First-principles data

LDA (VWN) gives rhombohedral LaBi2FeO6 in R3 a magnetic moment per atom of 0.5 μ_B/atom.